Simulation summary

According to LDA, an atomically thin sheet of VSeTe (in-plane uniaxial ε = +3%, ⊥ shortest lattice translation) has a net magnetization of 0.2 μ_B/atom.

According to GGA-PBE, terbium monotelluride [I4/mmm] (remark: not the ground state) has a net magnetization of 0.0 μ_B/atom.

At the GGA-PBEsol level, SbFeSe3 [R3c] shows a net magnetization of 0.0 μ_B/atom.

According to r2SCAN+rVV10, Mn2SbCl [P3m1] (cell parameters taken from Mn2AsCl) has a net magnetization of 2.1 μ_B/atom.

According to r²SCAN, an atomically thin sheet of CdCoBr4 (biaxially strained in plane by +1%) has a net magnetization of 0.5 μ_B/atom.

According to HSE06, Sr3HfMn2O9 [P4mm] has a net magnetization of 0.0 μ_B/atom.

According to GGA-PBEsol, Mn2FeNi3 [Pmmm] has a net magnetization of 1.1 μ_B/atom.

According to GGA-PBE, LiPbTiH6 [F-43m] (+2% (001) biaxial strain, out-of-plane dimension fixed) has a net magnetization of 0.1 μ_B/atom.

According to GGA-PBE, CoCrSi2 [P21] (applied [001]–[010] shear of +6.75%) has a net magnetization of 0.2 μ_B/atom.

At the GGA-PBE level, SrEuAl8 [Cmmm] (-3% biaxial strain in the (001) plane) shows a net magnetization of 0.7 μ_B/atom.

At the r²SCAN level, Mn2AuSi [P4/mmm] shows a net magnetization of 0.0 μ_B/atom.

According to GGA-PBEsol, hexagonal FeTe [P63/mmc] (+1% uniaxial strain along [0001]) has a net magnetization of 0.7 μ_B/atom.

At the GGA-PBE level, MnZnOTe [P3m1] (-1% biaxial strain in the (0001) plane) shows a net magnetization of 1.3 μ_B/atom.

According to GGA-PBE, an atomically thin sheet of GdYBr6 has a net magnetization of 0.9 μ_B/atom.

At the GGA-PBEsol level, a sheet of VTaAs2Br2 shows a net magnetization of 0.2 μ_B/atom.

At the GGA-PBEsol level, SrCaVO4 [I4mm] (-1.6% uniaxial strain along [001]) shows a net magnetization of 0.1 μ_B/atom.

At the r²SCAN level, NaSc2FeO6 [R-3] (cell parameters taken from NaLa2FeO6) shows a net magnetization of 0.3 μ_B/atom.

According to LDA, B2 MnNi [Pm-3m] has a net magnetization of 2.1 μ_B/atom.

According to GGA-PBE, Mn3SeTe2 [Imm2] (cell parameters taken from Zn3SeTe2) has a net magnetization of 2.4 μ_B/atom.

According to HSE06, Ba2RuNbO6 [P4/mmm] (biaxially strained by +3% in the (110) plane) has a net magnetization of 0.1 μ_B/atom.

According to GGA-PBEsol, ordered CrP0.5As0.5 [P-6m2] has a net magnetization of 1.1 μ_B/atom.

According to MS2, sodium chromite [C2/m] (at 4.5 gigapascals) has a net magnetization of 0.0 μ_B/atom.

According to LDA, rock-salt vanadium monoxide (cell parameters taken from VN) has a net magnetization of 0.0 μ_B/atom.

According to GGA-PBEsol, Cu3Au-type MnPt3 (at 6 gigapascals) has a net magnetization of 1.0 μ_B/atom. When MnPt3 (Cu3Au type, Pm-3m) at ambient pressure is measured, the saturation moment per atom is 1.01 μB (0 K, ordered state).

According to vdW-DF-cx, Co2Ni [Cm] (+3% [001] uniaxial strain, lateral dimensions fixed) has a net magnetization of 1.3 μ_B/atom.

At the SCAN level, iron [Fm-3m] (remark: doubtful) shows a net magnetization of 2.8 μ_B/atom. When Fe (bcc α) is measured, the saturation moment per atom is 2.2 μB.

According to GGA-PBE, FeCo [R-3m] (cell parameters taken from FePd) has a net magnetization of 2.2 μ_B/atom. Measurements on unstrained FeCo (CuZn type, Pm-3m) find a saturation moment per atom of 2.35 μB (0 K, ordered state).

According to PBE+U, V3Ag2GaO8 [C2/m] has a net magnetization of 0.3 μ_B/atom.

According to GGA-PBE, MnCu2 [Pnma] (uniaxial [100] strain of +1.5%) has a net magnetization of 0.0 μ_B/atom.

At the WC level, RuCo3Si4 [R3] (remark: doubtful: the smearing may have much effect on the result) shows a net magnetization of 0.0 μ_B/atom.

At the GGA-PBE level, an atomically thin sheet of VSnS4 shows a net magnetization of 0.1 μ_B/atom.

According to GGA-PBEsol, MnFeNi2 [Cmmm] (biaxially strained by +1.2% in the (100) plane) has a net magnetization of 0.0 μ_B/atom.